Simulation summary

Crystal  Symmetry  Case  Theory  Remark  Result
the gas-phase dissociation SiF(OH)3 → SiF(OH)2 + OH  -  -  ωB97M-V//ωB97X-D3(BJ)  not checked against measurements  dissociation energy at 0 K 5.92 eV
SiC  P6_3mc  glide on (10-10) with slip vector 1/3[-12-10], between atomic planes 1.78 Å apart  LDA on r2SCAN geometries  not checked against measurements  unstable stacking-fault energy, relaxed only along the normal 3970 mJ/m²
gas-phase formation of WO(C2H5)F3 and Zn(C2H5)F from WOF4 and Zn(C2H5)2 via ligand exchange  -  -  ωB97X-D3(BJ)  -  reaction entropy change ΔS at 298 K and a pressure of 1 bar 3.6 J/(mol K); reaction zero-point energy change ΔE_ZPE 1.5 kJ/mol
TiSi2  Fddd  Ga in solid solution, rich limits set by the pure elements or spontaneous vacancies, ignoring other compounds  optB86b-vdW on r2SCAN geometries  the same calculation in r2SCAN missed its lab check  equilibrium activation energy for diffusion by the Si vacancy mechanism, relative to its most stable site (Ti-rich limit) 2.21 eV; equilibrium activation energy Q for diffusion via Si vacancies in the Si-rich limit, measured from its lowest-energy site 3.03 eV
corundum (Al2O3)  -  F_i, charge -1, no free-carrier scattering, 1e20 defects/cm³, averaged over directions  PBEsol (partly with r2SCAN force constants) + T-matrix and Boltzmann transport  the same calculation in r2SCAN missed its lab check on dopants that give free carriers; the defect's scattering is probably a little low  κL (300 K, massless defect, IFC perturbation only) 31.8 W/m·K
SiH3OC(CH3)(CHC(CH3)(O))(ads) on Co(0001)  -  -  detailed balance with unit sticking on optB88-vdW//rev-vdW-DF2  the same calculation in rev-vdW-DF2 missed its lab check on binding energies; a lower, chelated state may have been missed; some starts fell apart, so it may be short-lived  log₁₀ of the desorption rate coefficient in s⁻¹ at 200 °C 6.4; log₁₀ of the desorption rate coefficient in s⁻¹ at 300 °C 8.2; log₁₀ of the desorption rate coefficient in s⁻¹ at 400 °C 9.5
isolated Mo adatom on single-layer MoSe2  -  -  r2SCAN+rVV10  this method missed its lab check on barriers; functionals disagree on its spin  minimum activation energy for surface diffusion by hopping 0.139 eV
the reaction Ru(EtCp)(dmpd)* + H* → Ru(dmpd)* + EtCpH* on Ru(0001)  -  EtCpH: 1-ethylcyclopentadiene, dmpd: 2,4-dimethylpentadienyl  harmonic transition-state theory on optB88-vdW//rev-vdW-DF2  the same calculation in rev-vdW-DF2 missed its lab check on barriers; an adsorbed state has a lower form, perhaps behind a barrier; the path may rise further; only an estimate, as no saddle converged  log₁₀(k1/s⁻¹), forward step, per site with θ = 1 for each adsorbed reactant, T = 200 °C 1.8; log₁₀(k1/s⁻¹), forward step, per site with θ = 1 for each adsorbed reactant, T = 300 °C 3.4; log₁₀(k1/s⁻¹), forward step, per site with θ = 1 for each adsorbed reactant, T = 400 °C 4.5
wurtzite-type AlN with magnesium substituted on 16.7% and hafnium on 16.7% of the cation sites  -  (0001) film at +1% biaxial strain, one quasi-random Al32Mg8Hf8N48 cell, single domain  DFT (LDA)  not checked against measurements  C11 298 GPa; C12 138 GPa; C13 127 GPa; C33 188 GPa; C44 103 GPa
(101) surface of α-cristobalite SiO2 with a single-silanol density of 4.9 nm⁻²  -  etch step (*CH2)2(*O)SiF + HCl(g) → (*CH2)2SiClF + *OH (HCl breaking the Si-O back bond; CH2 in place of two of the site's O neighbours), 1.63 nm² cell  r2SCAN+rVV10  this method missed its lab check on barriers; a higher saddle may lie on the way; the saddle covers only a later part of the step; the saddle covers only part of the step  reaction barrier measured from the adsorbed initial state 2.05 eV; saddle-point energy relative to the separated-reactant asymptote 1.53 eV; reverse barrier 1.08 eV
CNH(a) → CN(a) + H(a) on the Si-terminated (111) face of CoSi2  -  -  harmonic transition-state theory on r2SCAN+rVV10//rev-vdW-DF2  the same calculation in rev-vdW-DF2 missed its lab check on barriers  log₁₀ of the forward rate constant kf (s⁻¹) at 200 °C 0.3; log₁₀ of the forward rate constant kf (s⁻¹) at 300 °C 2.3; log₁₀ of the forward rate constant kf (s⁻¹) at 400 °C 3.7; log10 of the reverse reaction rate per site in s⁻¹ at unit coverages and 300 °C 2.2
Mo  Im-3m  Ru_Mo  DFT-r2SCAN  the same calculation in PBEsol missed its lab check  defect relaxation volume -2.0 Å³; biaxial strain coefficient of the formation energy, (110) plane, tensile strain positive 37 meV/%; strain derivative of the defect formation energy under uniaxial tension along [100] 17 meV/%
diamond-cubic Ge  Fd-3m  F_i–O_i complex, at the measured lattice, charge +1, atom: Ge with 1 O at 1.78 Å, 1 F at 1.88 Å and 2 Ge at 2.41 Å, 1.8 Å from the defect  HSE06 ΔSCF on r2SCAN geometries  such values missed their lab check; one k-point can split like atoms by about 0.3 eV; it made Ge-O's shifts about four times too small  Ge 2p core-level shift (CLS) referenced to the ideal bulk crystal 1.37 eV
polar orthorhombic (Pca21) HfO2 with Sn on 12.5% of the cation sites  -  stress-free, one quasi-random Hf28Sn4O64 cell  DFT-HSE06  not checked against measurements  K_VRH 154 GPa; polycrystalline shear modulus in the Hill approximation 103 GPa
amorphous MoO3, OH coverage 4.1 nm⁻² (native MoOx model)  -  reaction Hacac → acac* + H* (by O-H scission; Hacac = acetylacetone (enol)), 1.46 nm² cell  optB88-vdW//r2SCAN+rVV10  not checked against measurements; one patch of a glass that a learned potential made; the product is barely a minimum  E(adsorbed products) − E(separated reactants) -0.69 eV
amorphous indium gallium zinc oxide (In:Ga:Zn = 5:1:3 in atomic ratio) with interstitial fluorine  -  at a site where it rests at charge -1 as a fluoride ion, with F bonded to In at 2.23 Å, Zn at 2.24 Å, In at 2.26 Å, Fermi level at the conduction band minimum, against ½F2  HISS  a learned potential made the glass; not checked against measurements; one site in one model  ΔEf (charge -1) -3.62 eV
S diffusion along the Σ3 (111)[1-10] symmetric tilt grain boundary in fcc Cu  -  -  RPBE  the same calculation in r2SCAN missed its lab check  Em of the S–vacancy complex on Cu sites, ∥ [1-10] 0.65 eV; Em of the S–vacancy complex on Cu sites, ∥ [11-2] 0.65 eV; S interstitial/interstitialcy migration energy, [1-10] direction 0.40 eV; S interstitial/interstitialcy migration energy, [11-2] direction 0.40 eV
amorphous In-Ga-Zn oxide (In:Ga:Zn = 3:2:1)  -  In atom (bonded to 6 O; 3.69 Å from the defect) at an O vacancy holding one H (charge +1; as H on metal; the missing O was bonded to 3 In and 1 Ga; nearest metals In at 1.9 Å, In at 2.2 Å, In at 2.6 Å, Ga at 2.7 Å and In at 3.8 Å)  DFT-r2SCAN  such values missed their lab check, which had only other elements; a learned potential made the glass  ¹¹⁵In quadrupole coupling C_Q (eQV_zz/h) 140 MHz; electric-field-gradient (EFG) asymmetry η 0.45
the reaction SiBrN(CH3)2* → SiN(CH3)2* + Br* on Si-terminated hexagonal MoSi2(10-11)  -  -  rev-vdW-DF2  this method missed its lab check  forward activation barrier from the adsorbed reactant 0.50 eV
isolated neutral P–Y diatomic system  -  lowest electronic state found  scalar-relativistic r2SCAN  -  energy separation of the two lowest-lying electronic configurations found at an internuclear distance of 1.3 Å 0.36 eV; energy separation of the two lowest-lying electronic configurations found at an internuclear distance of 1.5 Å 0.59 eV; energy separation of the two lowest-lying electronic configurations found at an internuclear distance of 1.8 Å 0.14 eV; energy separation of the two lowest-lying electronic configurations found at an internuclear distance of 2 Å 0.48 eV; energy separation of the two lowest-lying electronic configurations found at an internuclear distance of 2.2 Å 0.57 eV
amorphous InGaZnO_x (In/Ga/Zn molar ratio 1/3/2)  -  O atom (bonded to 2 Ga and 2 Zn; to 2 Ga and 1 Zn without the defect; 2.86 Å from the defect) at an O vacancy (charge 0; the missing O was bonded to 1 In, 1 Ga and 2 Zn; nearest metals Ga at 1.4 Å, Zn at 1.4 Å, In at 2.5 Å, Zn at 2.7 Å and Zn at 3.4 Å)  DFT-r2SCAN  such values missed their lab check; a learned potential made the glass  nuclear quadrupole coupling constant C_Q of ¹⁷O 4.26 MHz; electric-field-gradient (EFG) asymmetry η 0.36
tetragonal (P42/nmc) ZrO2  -  clamped to the polar phase's (101) plane at -1% biaxial strain, in its own lowest orientation  r2SCAN+rVV10  not checked against measurements  min(apc, bpc, cpc) 5.010 angstrom; intermediate pseudocubic lattice constant 5.096 angstrom; largest pseudocubic lattice parameter 5.209 angstrom
β-Si3N4  P63/m  P on Si's site next to interstitial H, net spin 0 μB at charge 0 and 1 μB at charge -1  DFT-r2SCAN  it has rearranged away from the named sites; one charge is never the lowest (negative U); such values missed their lab check  E_rel (q = 0, from the q = -1 geometry) 1.92 eV; Huang–Rhys factor on the q = 0 potential energy surface, starting from the q = -1 structure 29; effective phonon frequency ħΩ for charge state 0 in the 0/-1 configuration coordinate diagram 63 meV; effective phonon frequency ħΩ for charge state -1 in the 0/-1 configuration coordinate diagram 36 meV; PL band width W(0 K) for hole capture by the -1 state 0.60 eV
amorphous InGaZnO4 with a low mass density of 4.75 g cm⁻³  -  Zn atom (bonded to 4 O; 2.62 Å from the defect) at an O vacancy (charge 0; the missing O was bonded to 2 Ga and 1 Zn; nearest metals Ga at 2.1 Å, Ga at 2.4 Å, Zn at 2.6 Å, In at 3.6 Å and In at 3.6 Å)  DFT-r2SCAN  not checked against measurements; a learned potential made the glass; with the core hole its sign may differ  Zn 1s BE shift (initial state only) vs. mean Zn BE of the defect-free film 0.45 eV; ΔEB(Zn 1s, initial state) with respect to the same site in the defect-free cell 0.30 eV